Computed values

Q: What does r2SCAN meta-GGA give for NbCo6Ge3Si3 (space group P6mm) (+4.5% shear strain between [0001] and [1-100])?
A: The density of states N(E) averaged over approximately E_F ± 0.4 eV is 0.546 states/eV per atom.

Task: estimate the SevenNet-0 (machine-learned potential) result for Ag2PdPbO4 (space group I-4m2).
Answer: volume 14.3 Å³ per atom